Computed values

hexagonal thallium (10-10)/tetragonal indium (101) interface by r²SCAN+rVV10 => W_sep 0.884 J/m², shortest nearest-neighbor distance across the interface 3.02 Å, interfacial contact potential -0.386 eV
orthorhombic calcium scandate (001)/tetragonal Ca4As2O (001) interface by r²SCAN+rVV10 => W_sep 0.922 J/m², shortest nearest-neighbor distance across the interface 2.35 Å, interfacial dipole energy -0.498 eV
tetragonal V3B2 (100)/monoclinic Ba2ZnO3 (001) interface by r²SCAN+rVV10 (remark: this method failed a lab check: work of separation) => W_sep 2.69 J/m²
P213 FeSi(100) on P42/mnm GeO2(100) by r²SCAN+rVV10 => W_sep 1.70 J/m², shortest nearest-neighbor distance across the interface 1.65 Å, interfacial dipole energy -1.45 eV
cubic lithium (110)/orthorhombic copper germanide (100) interface by r²SCAN+rVV10 => W_sep 1.88 J/m², shortest nearest-neighbor distance across the interface 2.41 Å, interfacial contact potential -1.59 eV
cubic tantalum nitride (100)/tetragonal dizirconium silicide (001) interface by r²SCAN+rVV10 => W_sep 3.12 J/m², shortest nearest-neighbor distance across the interface 2.26 Å, interfacial contact potential -0.963 eV
tetragonal titanium aluminide (110)/cubic rubidium chloride (100) interface by r²SCAN+rVV10 (remark: this method failed a lab check: work of separation) => W_sep 0.303 J/m²
Pm-3m TmMg(110) on Cmcm CaTi2O4(001) by r²SCAN+rVV10 => W_sep 2.16 J/m², shortest nearest-neighbor distance across the interface 2.07 Å, interfacial contact potential 1.06 eV
trigonal Cs2PtC2 (11-20)/hexagonal zinc oxide (10-10) interface, lattice match 2 by r²SCAN+rVV10 => W_sep 0.847 J/m², shortest nearest-neighbor distance across the interface 2.71 Å, interfacial dipole energy -2.12 eV
tetragonal XeIF7 (001)/cubic lutetium oxide (100) interface by r²SCAN+rVV10 => W_sep 1.21 J/m², shortest nearest-neighbor distance across the interface 2.09 Å, interfacial dipole energy 2.53 eV
tetragonal barium hydride chloride (001)/tetragonal copper gallium sulfide (110) interface by r²SCAN+rVV10 => W_sep 0.299 J/m², shortest nearest-neighbor distance across the interface 2.35 Å, interfacial dipole energy -0.864 eV
tetragonal titanium diantimonide (110)/tetragonal NbGa3 (112) interface by r²SCAN+rVV10 => W_sep 2.20 J/m², shortest nearest-neighbor distance across the interface 2.71 Å, interfacial contact potential 0.275 eV
tetragonal PZT 50/50 (110) [perovskite (100)]/cubic magnesium sulfide (100) interface by r²SCAN+rVV10 => W_sep 0.774 J/m², shortest nearest-neighbor distance across the interface 2.12 Å, interfacial dipole energy -0.619 eV
Pnma IrSi(101) on R-3c TeO3(0001) by r²SCAN+rVV10 (remark: this method failed a lab check: work of separation) => W_sep 4.47 J/m²
P3121 Se(10-10) on Pm-3m SrTiO3(110) by r²SCAN+rVV10 => W_sep 0.325 J/m², shortest nearest-neighbor distance across the interface 2.59 Å, interfacial dipole energy -0.153 eV
tetragonal scandium phosphate (110)/monoclinic zirconia (110) interface by r²SCAN+rVV10 => W_sep 1.09 J/m², shortest nearest-neighbor distance across the interface 1.88 Å, interfacial dipole energy 1.52 eV
P6/mmm LaZn5(10-10) on C2/m Al2O3(100) by r²SCAN+rVV10 (remark: this method failed a lab check: work of separation) => W_sep 0.821 J/m²
tetragonal zirconium germanate (001)/rhombohedral gallium oxide (10-11) interface by r²SCAN+rVV10 => W_sep 1.45 J/m², shortest nearest-neighbor distance across the interface 1.85 Å, interfacial dipole energy -0.628 eV
cubic yttrium phosphide (100)/cubic SiGe (110) interface by r²SCAN+rVV10 (remark: this method failed a lab check: work of separation) => W_sep 1.22 J/m²
tetragonal dicobalt boride (101)/cubic copper (100) interface, lattice match 2 by r²SCAN+rVV10 => W_sep 3.72 J/m², shortest nearest-neighbor distance across the interface 2.06 Å, interfacial contact potential -0.150 eV
P4/nmm WO3(001) on Fm-3m LaN(100) by r²SCAN+rVV10 => W_sep 0.909 J/m², shortest nearest-neighbor distance across the interface 2.56 Å, interfacial dipole energy 3.33 eV
P-1 Bi4O7(100) on P-3m1 MgBr2(0001), fit 2 by r²SCAN+rVV10 => W_sep 0.172 J/m², shortest nearest-neighbor distance across the interface 3.16 Å, interfacial dipole energy -0.102 eV
cubic thorium monoselenide (100)/tetragonal yttrium disilicide (001) interface by r²SCAN+rVV10 => W_sep 1.37 J/m², shortest nearest-neighbor distance across the interface 2.80 Å, interfacial contact potential -1.81 eV
cubic LiGa (110)/cubic TiPtGe (110) interface by r²SCAN+rVV10 (remark: this method failed a lab check: work of separation) => W_sep 3.02 J/m²
cubic sodium chloride (100)/orthorhombic strontium zirconate (001) interface, lattice match 4 by r²SCAN+rVV10 => W_sep 0.494 J/m², shortest nearest-neighbor distance across the interface 2.21 Å, interfacial dipole energy -1.07 eV
monoclinic niobium diarsenide (20-1)/orthorhombic Ti9Se2 (010) interface by r²SCAN+rVV10 => W_sep 2.33 J/m², shortest nearest-neighbor distance across the interface 2.50 Å, interfacial contact potential 1.04 eV
hexagonal Ti2AlN (0001)/hexagonal tantalum diboride (10-11) interface by r²SCAN+rVV10 => W_sep 4.89 J/m², shortest nearest-neighbor distance across the interface 2.24 Å, interfacial contact potential 0.363 eV
hexagonal zirconium monotelluride (10-11)/hexagonal Pd2Ge (11-21) interface by r²SCAN+rVV10 => W_sep 2.61 J/m², shortest nearest-neighbor distance across the interface 2.70 Å, interfacial contact potential -1.76 eV
orthorhombic BiCuS2 (001)/tetragonal AlGaAs2 (001) [zincblende (100)] interface by r²SCAN+rVV10 => W_sep 0.488 J/m², shortest nearest-neighbor distance across the interface 2.35 Å, interfacial dipole energy -0.145 eV
hexagonal tantalum disilicide (0001)/rhombohedral PdCoO2 (0001) interface, lattice match 2 by r²SCAN+rVV10 => W_sep 6.06 J/m², shortest nearest-neighbor distance across the interface 2.41 Å, interfacial contact potential -0.138 eV
orthorhombic Pd3Te2 (010)/cubic NdCd (110) interface by r²SCAN+rVV10 => W_sep 2.40 J/m², shortest nearest-neighbor distance across the interface 2.78 Å, interfacial contact potential 1.11 eV
Pm-3m Ca3SnO(110) on Fm-3m PbTe(100) by r²SCAN+rVV10 => W_sep 0.889 J/m², shortest nearest-neighbor distance across the interface 3.01 Å, interfacial dipole energy -1.45 eV